Computed values

When the AuZn/AlN(000-1) interface is calculated with r2SCAN with HSE06 band edges (remark: this method failed its lab check), the electron barrier is 3.25 eV and the hole barrier is 2.36 eV.